Simulation summary

Q: What does GGA-PBEsol give for iridium atoms randomly occupying copper lattice sites in Cu in Fm-3m (12.0 per 100 lattice sites)?
A: The closest Ir···Ir contact is 2.53 Å, the minimum Ir–Cu nearest-neighbor distance is 2.52 Å and the closest Cu···Cu contact is 2.45 Å.